Calculated properties

Hf3Mn2Ga6 (Pmmn) by r²SCAN -> shear modulus 74 GPa, Young's modulus 182 GPa
tetragonal Dy₂Pd₂In(2 0 1) surface (P4/mbm, No. 127) by r²SCAN -> work function 3.59 eV
rhombohedral Al₆Ge₅ (R3̄c, No. 167) by HSE -> least vertical distance from the electrons' band to the next, near its edge, in HSE06, up to 5 eV 0.17 eV
cubic CuMn₂S₄ (Fd3̄m, No. 227) by r²SCAN -> largest atomic moment 3.54 μB, magnetisation 0.67 T, size of the spin polarisation at Fermi level 100 %, lead of parallel spins over the best other order 30 meV per magnetic atom
TlLaO3 (P21/m) by HSE -> net moment 0.00 μB per atom
hexagonal Zr₂Fe₃Ge(101̄3) surface (P6₃/mmc, No. 194) by r²SCAN -> surface energy 2.19 J/m²
monoclinic Sc₅AsSe₅ (C2/m, No. 12) by r²SCAN -> phonon-limited resistivity at 300 K along the best direction in r2SCAN, with any correction for spin-orbit coupling 25.24 μΩ cm
cubic Ga₄GeS₄ (Pa3̄, No. 205) by HSE -> calculated least direct gap 2.82 eV, calculated band gap with spin-orbit coupling 2.78 eV, density 4.13 g/cm³, energy above competing phases 12 meV/atom
BaPd4Ga6 (P-6m2) by r²SCAN -> shear modulus 36 GPa, Young's modulus 97 GPa
hexagonal TaAl₅(101̄1) surface (P6₃22, No. 182) by r²SCAN+rVV10 -> surface energy 1.59 J/m²
cubic La₃GdO(2 1 1) surface (Pm3̄m, No. 221) by r²SCAN+rVV10 -> surface energy 1.09 J/m²
MoRuBe (Ima2) by r²SCAN+rVV10 -> shear modulus 145 GPa, Young's modulus 368 GPa
orthorhombic CaAu₄Si₂ (Cmmm, No. 65) by r²SCAN -> bulk modulus 104 GPa
tetragonal Ta₃Be₂ (P4/mbm, No. 127) by Ziman's formula (on r²SCAN's electron-phonon coupling, with PBEsol's spin-orbit correction) -> rise of the phonon-limited resistivity with temperature at 300 K in r2SCAN, with any correction for spin-orbit coupling 0.372 % per K
GdVO4 (I41/amd) by r²SCAN -> free path beyond which half of the heat is carried at 300 K by the Boltzmann equation in r2SCAN 38.3 nm, share of the heat-carrying phonons' scattering that is by four-phonon collisions at 300 K by the Boltzmann equation in r2SCAN 6.4 %
orthorhombic FeAs₂ (Pnnm, No. 58) by r²SCAN -> net moment 0.00 μB per atom
trigonal Mg₆N₃I₂Br (P3̄m1, No. 164) by r²SCAN -> electronic permittivity by r2SCAN 5.47
wurtz-kesterite Li₂ZnSnS₄ by r²SCAN+rVV10 -> volume 21.1 Å³ per atom
rhombohedral LiScO₂ (R3̄m, No. 166) by r²SCAN -> density 3.44 g/cm³, cohesive energy 6.03 eV/atom
MgNiGe (Pnma), (301) surface, no spin by r²SCAN -> surface energy 1.26 J/m²
tetragonal SrFeO₄(1 2 1) surface (I4₁/a, No. 88) by r²SCAN (remark: may be polar) -> surface energy 0.85 J/m²
orthorhombic V₂Al (Fmmm, No. 69) by r²SCAN -> bulk modulus 120 GPa
orthorhombic Zr₃O₃N₂ (Cmcm, No. 63) by r²SCAN+rVV10 -> shear modulus 74 GPa, Young's modulus 196 GPa
tetragonal Nb₂WSi₂(2 1 1) surface (P4/mbm, No. 127) by r²SCAN -> surface energy 2.12 J/m²
tetragonal YNbSi (P4/nmm, No. 129) by r²SCAN -> largest atomic moment 0.22 μB, magnetisation 0.13 T, size of the spin polarisation at Fermi level 31 %, lead of parallel spins over the best other order 8 meV per magnetic atom
orthorhombic IrGeAs (Pmn2₁, No. 31) by r²SCAN+rVV10 -> shear modulus 115 GPa, Young's modulus 282 GPa
Sc3As2Se (Immm) by phonons alone in r²SCAN, at 300 K -> mean free path of electrons at 300 K in r2SCAN, with any correction for spin-orbit coupling 11.6 nm, phonon-limited resistivity at 300 K in r2SCAN, with any correction for spin-orbit coupling 16.86 μΩ cm
rhombohedral CaSn₄Te₅ (R3̄m, No. 166), temperature: 300 by Boltzmann equation in r²SCAN+rVV10 -> mean lattice thermal conductivity at 300 K by the Boltzmann equation in r2SCAN 1.08 W/(m K), lattice thermal conductivity in r2SCAN with dispersion forces at 300 K in the worst direction 0.94 W/(m K), ratio of the lattice thermal conductivity in r2SCAN with dispersion forces at 300 K in the best direction to that in the worst 1.21, mean width of the phonons, as a share of their frequency, in r2SCAN with dispersion forces at 300 K 4.4 %, share of the lattice thermal conductivity that is tunnelling between modes at 300 K by the Boltzmann equation in r2SCAN 32.34 %
monoclinic FeIr₅ (C2/m, No. 12) by r²SCAN -> density 20.22 g/cm³, energy above competing phases 33 meV/atom, cohesive energy 6.77 eV/atom, states at Fermi level 0.79 per eV per atom
orthorhombic Cr₃Ta₈O₂₄ (Pmm2, No. 25) by r²SCAN+U -> density 8.13 g/cm³, energy above competing phases 51 meV/atom, states at Fermi level 0.04 per eV per atom
monoclinic HfS₂Br₂ (C2/m, No. 12) by r²SCAN+D4 -> lattice thermal conductivity along a at 300 K by the Boltzmann equation in r2SCAN 4.03 W/(m K), lattice thermal conductivity along b at 300 K by the Boltzmann equation in r2SCAN 5.98 W/(m K), lattice thermal conductivity along c at 300 K by the Boltzmann equation in r2SCAN 1.12 W/(m K), share of the heat-carrying phonons' scattering that is by four-phonon collisions at 300 K by the Boltzmann equation in r2SCAN 7.6 %, free path beyond which half of the heat is carried at 300 K by the Boltzmann equation in r2SCAN 46.0 nm, mean lattice thermal conductivity with one isotope of each element at 300 K by the Boltzmann equation in r2SCAN 3.57 W/(m K)
monoclinic K₂Sb₃S₆ (C2/m, No. 12), wavelength: 633, thickness: 10 by r²SCAN+rVV10 -> contrast of the reflectance between polarisations at 633 nm 4 points